OH-terminated α-cristobalite SiO$_{2}$(101) with 4.9 single Si-OH groups per nm², band of the Si-O stretch of OH bonded to Hf and Si (mixed with the motion of the slab's own bonds; one mode per cell) at the reacting site before the step O-HfCl3* + H2O → O-HfCl2(OH)* + HCl (earlier: HfCl4 binds at O-H and loses Cl as HCl), supercell cross-section 1.6 nm² by r²SCAN+rVV10 (remark: such values missed their lab check in r2SCAN+rVV10; less sure, as it couples to atoms that were held) → harm. freq. 829 cm⁻¹, harmonic freq. (deuterated, H → D) 808 cm⁻¹